Simulation summary

When LiSr2AgO4 in P4/mmm is calculated with PBEsol, the incompressibility is 95 GPa.